- monoclinic hafnium(IV) oxide (space group P2₁/c), Hf-site Rh (Rh_Hf), charge +2, spin 3/2, about C1 symmetry: DD-PBE0 on HSE06 geometries (remark: a lower, rearranged state exists) spin population summed over all Hf atoms -0.03 electrons, spin population summed over all O atoms 1.90 electrons, spin population summed over all Rh atoms 1.13 electrons